Calculations on an In atom (with a share of the trapped electrons; neighbours O at 2.10, 2.13, 2.31 and 2.34 Å; nearest metal Zn at 2.85 Å; 2.83 Å from the defect) at interstitial H (charge -1; as a hydroxyl; nearest metals Zn at 2.5 Å, Ga at 2.6 Å, Zn at 2.6 Å, Ga at 2.8 Å and In at 2.8 Å) in melt-quenched amorphous InGaZnO4 (quench rate 270 K/ps) with r²SCAN (remark: such values missed their lab check, which had only other elements; a learned potential made the glass; it may ionize in a larger cell; metals trap two of the electrons, and in HSE06 such forms are almost never as stable as charge +1) yield a ¹¹⁵In C_Q of -250 MHz and an EFG asymmetry parameter η of 0.38.